First-principles data

InAl3As4 in P-43m, cubic, interstitial Pd atom, an ordered alloy / DFT-HSE06 / shortest Pd–Al separation, defect charge +1 2.55 Å / shortest Pd–As separation, defect charge 0 2.63 Å